Computed values

[LAK ΔSCF on r2SCAN geometries] low-density amorphous structure of InGaZnO4 at 5.24 grams per cubic centimetre, Zn atom (neighbours O at 1.90, 1.92 and 1.93 Å; H at 1.79 Å; nearest metal In at 2.94 Å; 1.79 Å from the defect) at interstitial H (charge -1; as H on metal; nearest metals Zn at 1.8 Å, In at 1.9 Å, In at 2.8 Å, Ga at 2.8 Å and In at 3.1 Å) (remark: not checked against measurements; a learned potential made the glass; usually not the lowest form at this charge; without the cell's charged background, about 0.2 eV higher per unit of positive charge): core-level Zn 2p binding-energy shift (relative to its element's mean in the defect-free film) = -0.35 eV